| Compound | Case | Theory | Remark | Stable charge with the Fermi level at the VBM of 4H-SiC [e] | Stable charge with the Fermi level at the CBM of 4H-SiC [e] |
|---|---|---|---|---|---|
| O dangling bond (backed by one Si) with added CH3 near the interface of SiO2 on the polar faces of 4H-SiC | 3.3 Å into the amorphous SiO2 from interface 1, the Si face (0001) of 4H-SiC against SiO2 | r²SCAN | one site in one model; shallow levels aren't counted; a lower structure may be missing | 2 | 0.00 |